Formula, Symmetry, Method, Remark, Result
LiTiNO, P-6m2, r²SCAN, -, V/N 10.0 A^3/atom
C2H3HgClN, P21/m, HSE06+D3(BJ), doubtful: it includes the strain energy of another functional's geometry, formation energy per atom 0.05 eV atom⁻¹
Y2CoPtC, No. 123, r²SCAN, -, formation energy per atom -0.74 eV atom⁻¹
In6GaAs3Sb4, No. 8, SOGGA, without LO-TO splitting, top zone-centre optical mode 232 cm^-1